Computed values

At the DFT (PBEsol) level, Ti4VC5 (space group I4/m) shows a bulk modulus B0 of 281 GPa.